## Sr16Cu7FeO28 in P1
r2SCAN+U results
computed band-gap energy: 0.8 eV

## ordered ZnSn0.5Ge0.5P2 in I-4
G0W0 with spin-orbit coupling results
computed band-gap energy: 1.9 eV

## LuY17Ir6O36 in P1
r2SCANh results
computed band-gap energy: 3.5 eV

## Ca4ZrN4 in P-1
HSE results
computed band-gap energy: 2.2 eV

## SrYScTe4 in Pnma
HSE results
computed band-gap energy: 1.3 eV

## BaTeS3 in Pnma
r²SCAN results
computed band-gap energy: 2.1 eV

## BiBr2F in Immm
r2SCAN+D4 results
computed band-gap energy: 3.0 eV

## Ba2Lu(BO3)2Cl in P21/m
HSE results
computed band-gap energy: 5.9 eV